DFT-r2SCAN gives LiNbRhAl [F-43m] a net spin moment of 0.00 Bohr magnetons per atom. DFT-r2SCAN gives K5La4Si4O16F [I-4] a net spin moment of 0.00 Bohr magnetons per atom. DFT-r2SCAN predicts that HgSn7 [P6/mmm] has a net spin moment of 0.00 Bohr magnetons per atom. r²SCAN+rVV10 predicts that SiTe [Cmc21] has a net spin moment of 0.00 Bohr magnetons per atom. DFT-r2SCAN gives spinel Na2WO4 a net spin moment of 0.00 Bohr magnetons per atom. DFT-r2SCAN predicts that Ba3Ge4 [Immm] has a net spin moment of 0.00 Bohr magnetons per atom. DFT-r2SCAN gives Li3PS4 [I-43m] a net spin moment of 0.00 Bohr magnetons per atom. DFT-r2SCAN gives LiSc3O [Pm-3m] a net spin moment of 0.21 Bohr magnetons per atom. DFT-r2SCAN gives Na2Tl [Cmcm] a net spin moment of 0.00 Bohr magnetons per atom. DFT-r2SCAN gives ZnVO2(PO4) [P1] a net spin moment of 0.00 Bohr magnetons per atom. DFT-r2SCAN gives Sb2O5 [C2/c] a net spin moment of 0.00 Bohr magnetons per atom. DFT-r2SCAN predicts that Cs2YCuBr6 [Fm-3m] has a net spin moment of 0.00 Bohr magnetons per atom. r²SCAN+rVV10 gives Cs2P2S6 [Immm] a net spin moment of 0.00 Bohr magnetons per atom. optB86b-vdW predicts that Zr2HCl2 [C2/m] has a net spin moment of 0.00 Bohr magnetons per atom. DFT-PBEsol predicts that MgPtSi [F-43m] has a net spin moment of 0.00 Bohr magnetons per atom. r²SCAN+rVV10 predicts that Li2HgIn2 [I4/mmm] has a net spin moment of 0.00 Bohr magnetons per atom.